Computed values

Formula  Symmetry  System  Theory  Remark  Result
cubic AlNi  Pm-3m  cleavage fracture on (210) planes, cleaved between atomic layers 0.64 Å apart, one surface Ni-terminated and the other Al-terminated  DFT-r2SCAN  r2SCAN probably overstates the clean faces' magnetism  traction (at a rigid opening of 1.4 Å) 18.1 GPa; traction (at a rigid opening of 1.9 Å) 10.6 GPa; traction (at a rigid opening of 2.6 Å) 4.97 GPa; traction (at a rigid opening of 3.6 Å) 1.66 GPa
tetragonal MoSi2  I4/mmm  (001) cleavage through a layer of substitutional Ru on Mo sites, C11b structure with 2.44 Ru atoms per nm² (equivalently 1 per 4 2D primitive cells), neutral cell, separation between planes 1.33 Å apart, both cleavage faces terminated by Si  DFT-r2SCAN  -  traction (at a rigid opening of 0.25 Å) 27.1 GPa; traction (at a rigid opening of 0.45 Å) 34.1 GPa; traction (at a rigid opening of 0.56 Å) 34.8 GPa; traction (at a rigid opening of 0.65 Å) 34.4 GPa; traction (at a rigid opening of 0.9 Å) 30.1 GPa; traction (at a rigid opening of 1.4 Å) 16.2 GPa
cubic Ge  Fd-3m  cleavage fracture on (111) planes, cleaved between atomic layers spaced 2.46 Å apart  DFT-r2SCAN  -  traction (at a rigid opening of 1.4 Å) 10.7 GPa; traction (at a rigid opening of 1.9 Å) 3.97 GPa; traction (at a rigid opening of 2.6 Å) 0.97 GPa; traction (at a rigid opening of 3.6 Å) 0.21 GPa
cubic Ir  Fm-3m  cleavage fracture on (110) planes, cleaved between atomic layers spaced 1.36 Å apart  DFT-r2SCAN  r2SCAN probably overstates the clean faces' magnetism  traction (at a rigid opening of 1.05 Å) 33.8 GPa; traction (at a rigid opening of 1.4 Å) 25.8 GPa; traction (at a rigid opening of 1.9 Å) 15.3 GPa; traction (at a rigid opening of 2.6 Å) 6.30 GPa; traction (at a rigid opening of 3.6 Å) 1.44 GPa